rev-vdW-DF2//r²SCAN+rVV10 gives SiH2(NEt2)2 adsorbed on α-cristobalite SiO2(101) with 2.4 OSiMe3 and 2.4 OH per nm² (coverage 0.61 per nm², intact) (remark: not checked against measurements; one of several forms of this termination) an adsorption energy, defined as E(adsorbate/surface) − E(surface) − E(free adsorbate) of -0.57 eV.

RPBE-D3//r²SCAN+rVV10 gives C2H6 adsorbed on Cl-terminated Si(100)-(2×1) with one Cl per dimer atom (coverage 0.85 per nm², intact) (remark: not checked against measurements) an adsorption energy, defined as E(adsorbate/surface) − E(surface) − E(free adsorbate) of -0.17 eV.

rev-vdW-DF2 predicts that EtNH2 adsorbed on bare Mo(110) (coverage 0.89 per nm², intact) (remark: the same calculation in r2SCAN+rVV10 missed its lab check) has an adsorption energy, defined as E(adsorbate/surface) − E(surface) − E(free adsorbate) of -1.34 eV.

r²SCAN+rVV10 predicts that O2 on hydroxylated α-Al2O3(0001) with 15.3 bridging OH per nm² (coverage 0.73 per nm², intact) (remark: not checked against measurements) has an adsorption energy, defined as E(adsorbate/surface) − E(surface) − E(free adsorbate) of -0.15 eV.

r²SCAN+rVV10//rev-vdW-DF2 gives Ru(PhEt)(chd) adsorbed on Ru(0001) precovered with 5.0 H per nm² (1.59 nm² cell, PhEt: ethylbenzene, chd: 1,3-cyclohexadiene) (remark: the same calculation in rev-vdW-DF2 missed its lab check on clean surfaces; the search may have missed a lower arrangement of the layer) an energy of adsorption (negative = exothermic) of -2.30 eV and a change in adsorption energy relative to the clean surface (positive = weaker binding) of 0.09 eV.

r²SCAN+rVV10 gives adsorbed CF3COOH on amorphous HfO2 at an OH coverage of 6.7 groups per nm² (coverage 0.84 per nm², intact) (remark: not checked against measurements; one small patch, and a learned potential made the glass; at best metastable, as a reacted form is lower in r2SCAN+rVV10; a bond of the surface opens) an adsorption energy, defined as E(adsorbate/surface) − E(surface) − E(free adsorbate) of -1.33 eV.

rev-vdW-DF2 gives ZnMe2 adsorbed on bare NiAl(110) (coverage 1.08 per nm², intact) (remark: the same calculation in r2SCAN+rVV10 missed its lab check; at best metastable, as a reacted form is lower in r2SCAN+rVV10) an adsorption energy, defined as E(adsorbate/surface) − E(surface) − E(free adsorbate) of -0.36 eV.

RPBE gives CH3 adsorbed on bare Rh(111) (coverage 1.01 per nm², intact) (remark: the same calculation in r2SCAN+rVV10 missed its lab check) an adsorption energy, defined as E(adsorbate/surface) − E(surface) − E(free adsorbate) of -1.46 eV.